We ran r2SCAN molecular dynamics on one impact of a neutral 15 eV Ar atom on Si(100)-(2×1), with one Cl on each dimer atom (incident along the normal, aimed at a point 0.1 Å from the middle of the widest gap between the top atoms, on a line that passes 1.90 Å from Si 1.2 Å below the top and 0.15 Å from Si 2.5 Å below the top, slab at 0 K, depths below the host's highest atom, negative above it) (remark: the total energy wasn't well conserved; one trajectory, not a mean) and found that its gain in potential energy (at 48.4 fs) is 1.08 eV, its gain in potential energy (at 56.6 fs) is 3.11 eV, its gain in potential energy (at 71.4 fs) is 9.37 eV, its gain in potential energy (at 146.4 fs) is 12.29 eV, its gain in potential energy (at 314.4 fs) is 11.22 eV and its gain in potential energy (at 434.4 fs) is 9.00 eV. We ran RPBE on rescaled r2SCAN geometries on a free-standing 1.24 nm thick (111) film of Cu (Fm-3m) (6 atomic layers, 300 K, current along [10-1]) (remark: not checked against measurements) and found that its ballistic conductance per width (Fermi level shifted by -0.2 eV) is 18.2 G₀/nm, its ballistic conductance per width (Fermi level shifted by -0.1 eV) is 18.4 G₀/nm, its ballistic conductance per width (Fermi level shifted by +0.1 eV) is 19.1 G₀/nm and its ballistic conductance per width (Fermi level shifted by +0.2 eV) is 19.5 G₀/nm.